DFT results

| Formula | Functional | Remark | Result |
|---|---|---|---|
| amorphous Lu0.6P0.4O1.16N0.5 on 4H-SiC | r2SCAN with hybrid band edges | a learned potential made the glass | valence-edge offset (barrier for holes) 1.05 eV |
| a-HfO₂ covered by nickel | r2SCAN with HSE06 band edges | a learned potential made the glass; doubtful | Φ_Bp 3.66 eV |
| a-HfO₂ covered by BaPt | r2SCAN with HSE06 band edges | a learned potential made the glass; doubtful | Φ_Bp 4.61 eV |
| Ca on amorphous ZrO2 | r2SCAN with HSE06 band edges | a learned potential made the glass; doubtful | Φ_Bp 4.36 eV |
| amorphous Al0.5P0.5O1.22N0.52 on 4H-SiC | r2SCAN with hybrid band edges | a learned potential made the glass | valence-edge offset (barrier for holes) 1.72 eV |
| a-HfO₂ covered by osmium | r2SCAN with HSE06 band edges | a learned potential made the glass; doubtful | Φ_Bp 3.47 eV |
| a-ZrO₂ covered by MgPt | r2SCAN with HSE06 band edges | a learned potential made the glass; doubtful | Φ_Bp 4.03 eV |
| gallium nitride with an a-AlTaO₄ overlayer | r2SCAN with hybrid band edges | a learned potential made the glass | valence-edge offset (barrier for holes) 1.26 eV |
| amorphous Si0.8Sc0.2O1.9 on 4H-SiC | r2SCAN with hybrid band edges | a learned potential made the glass | valence-edge offset (barrier for holes) 3.03 eV |
| Os3Ta on amorphous ZrO2 | r2SCAN with HSE06 band edges | a learned potential made the glass; doubtful | Φ_Bp 3.64 eV |
| a-SiO₂ covered by silver | r2SCAN with HSE06 band edges | a learned potential made the glass; doubtful | Φ_Bp 5.25 eV |
| amorphous Be2La2O5 on 4H-SiC | r2SCAN with hybrid band edges | a learned potential made the glass | valence-edge offset (barrier for holes) 2.01 eV |
| a-SiO₂ covered by Ba₃Pt | r2SCAN with HSE06 band edges | a learned potential made the glass; doubtful | Φ_Bp 6.54 eV |
| a-ZrO₂ covered by Re₃Hf | r2SCAN with HSE06 band edges | a learned potential made the glass; doubtful | Φ_Bp 4.04 eV |
| a-HfO₂ covered by Pt₃Sb | r2SCAN with HSE06 band edges | a learned potential made the glass; doubtful | Φ_Bp 3.08 eV |
| a-ZrO₂ covered by Au₃Ta | r2SCAN with HSE06 band edges | a learned potential made the glass; doubtful | Φ_Bp 3.46 eV |
| a-HfO₂ covered by Hf₃Sr | r2SCAN with HSE06 band edges | a learned potential made the glass; doubtful | Φ_Bp 4.60 eV |
| gallium nitride with an a-Be₂Ta₂O₇ overlayer | r2SCAN with hybrid band edges | a learned potential made the glass | valence-edge offset (barrier for holes) 1.48 eV |
| 4H-SiC with an a-Al₂Si₂O₇ overlayer | r2SCAN with hybrid band edges | a learned potential made the glass | valence-edge offset (barrier for holes) 3.54 eV |
| amorphous Al0.5Ti0.5O1.5N0.17 on GaN | r2SCAN with hybrid band edges | a learned potential made the glass | valence-edge offset (barrier for holes) 0.647 eV |
| a-ZrO₂ covered by Ba₃Ir | r2SCAN with HSE06 band edges | a learned potential made the glass; doubtful | Φ_Bp 4.35 eV |
| Pt3Sb on amorphous Al2O3 | r2SCAN with HSE06 band edges | a learned potential made the glass; doubtful | Φ_Bp 3.40 eV |
| amorphous Si0.8Ti0.2O1.45N0.36 on GaN | r2SCAN with hybrid band edges | a learned potential made the glass | valence-edge offset (barrier for holes) 0.221 eV |
| 4H-SiC with an a-Ba₀.₆Si₀.₄O₁.₀₂N₀.₂₅ overlayer | r2SCAN with hybrid band edges | a learned potential made the glass | valence-edge offset (barrier for holes) 0.525 eV |
| gallium nitride with an a-AlYO₃ overlayer | r2SCAN with hybrid band edges | a learned potential made the glass | valence-edge offset (barrier for holes) 1.38 eV |
| a-ZrO₂ covered by AuLa | r2SCAN with HSE06 band edges | a learned potential made the glass; doubtful | Φ_Bp 4.28 eV |
| 4H-SiC with an a-ZrO₁.₂₂N₀.₅₂ overlayer | r2SCAN with hybrid band edges | a learned potential made the glass | valence-edge offset (barrier for holes) 1.20 eV |
| Pt3Pd on amorphous HfSiO4 | r2SCAN with HSE06 band edges | a learned potential made the glass; doubtful | Φ_Bp 3.29 eV |
| Mg3Au on amorphous HfO2 | r2SCAN with HSE06 band edges | a learned potential made the glass; doubtful | Φ_Bp 4.51 eV |